TaVC₂ (space group P4/mmm) was studied in r2SCAN (remark: doubtful: it includes the strain energy of another functional's geometry), where its formation energy per atom equals -0.60 eV per atom.